Computed values

r2SCAN + spin-orbit coupling run on rhombohedral rubidium thallium strontium bromide Rb3Tl3SrBr8 in No. 166 finished: valence spin splitting = 0.00 meV, valence spin splitting coefficient α = 0.00 eV Å, conduction spin splitting = 0.00 meV, conduction spin splitting coefficient α = 0.00 eV Å
r2SCAN+rVV10 run on orthorhombic ZrTe6Cl6 in No. 57 finished: distance to the next valence band = 0.00 eV
HSE06 run on monoclinic silver molybdenum oxide Ag2MoO5 in No. 15 finished: calculated least direct gap = 1.01 eV
r2SCAN+rVV10 shifted to the HSE06 gap run on monoclinic rubidium silver scandium bromide RbAgScBr5 in No. 15 finished: refractive index at long wavelengths = 1.90, electronic permittivity = 3.61, refractive index at 589 nm = 1.97, birefringence at long wavelengths = 0.047, birefringence at 589 nm = 0.060, Abbe number = 18
r2SCAN run on monoclinic rubidium americium tungsten oxide RbAmW2O8 in No. 15 finished: largest spin moment within a sphere = 5.42 μB
r2SCAN run on Fe4Pt5 in I4/mmm finished: volume = 14.2 Å³ per atom
r2SCAN run on hexagonal Ce-Ir compound CeIr5 in No. 191 finished: bulk modulus = 253 GPa
r2SCAN run on trigonal barium chromium hydride Ba3Cr2H12 in No. 164 finished: mean electron effective mass = 1.90 electron masses